DFT results

r2SCAN on HSE06 geometries gives Na on Ga's site in wurtzite GaN in P63mc (charge +1, spin 3/2, about C3v symmetry, nucleus: Ga with 4 N at 1.94 to 1.95 Å, 3.45 Å from the atom with the most spin, mean of 3 alike) (remark: the isotropic part lacks core polarization; in a test radical the isotropic part was over 25% off the all-electron value) an isotropic ⁶⁹Ga hyperfine coupling a of -5.15 MHz and an axial ⁶⁹Ga hyperfine coupling b (A∥ = a + 2b) of 0.23 MHz. PBEsol on HSE06 geometries gives N on O's site next to Sn on Ga's site in InGaZnO4 in P2/m (Ga and Zn ordered in rows, charge +1, spin 1/2, on the O site with 2 Ga and 2 Zn at a mean 2.03 Å, about C1 symmetry, nucleus: Ga with 4 O at 1.86 to 2.23 Å and 1 N at 1.92 Å, 1.92 Å from the atom with the most spin) (remark: the isotropic part lacks core polarization) an isotropic ⁶⁹Ga hyperfine coupling a of -88.5 MHz and an axial ⁶⁹Ga hyperfine coupling b (A∥ = a + 2b) of -0.66 MHz. PBEsol on HSE06 geometries gives an oxygen–gallium divacancy (VO–VGa) in monoclinic Ga2O3 (charge 0, spin 1/2, on the Ga site with 4 O at a mean 1.84 Å and the O site with 3 Ga at a mean 1.91 Å, about Cs symmetry, nucleus: Ga with 6 O at 1.96 to 2.03 Å, part of the defect, 3.67 Å from the atom with the most spin) (remark: the isotropic part lacks core polarization) an isotropic ⁶⁹Ga hyperfine coupling a of -14.1 MHz and an axial ⁶⁹Ga hyperfine coupling b (A∥ = a + 2b) of 0.35 MHz.